DFT results

- O at the site of a nitrogen dangling bond with two Si neighbours and one Ga neighbour, near a Si<sub>3</sub>N<sub>4</sub>–polar GaN interface, GaN(0001)/a-Si<sub>3</sub>N<sub>4</sub>, Ga face, interface 1, distance 1.3 Å into a-Si<sub>3</sub>N<sub>4</sub>: DFT (r2SCAN) (remark: one site in one model; shallow levels aren't counted) defect charge q stable over the whole GaN bandgap 0.00 e
- substitutional Fe on the Ga site near the interface of Al<sub>2</sub>O<sub>3</sub> on GaN(0001), 3.4 Å from the Al<sub>2</sub>O<sub>3</sub>/Ga-face GaN(0001) interface (interface 1), on the GaN side: DFT (r2SCAN) (remark: one site in one model; shallow levels aren't counted) defect charge q stable over the whole GaN bandgap 0.00 e